Simulation summary

Calculations on Rh2Ge in Pnma with r2SCAN yield a Rh–Ge nearest-neighbor distance of 2.47 Å.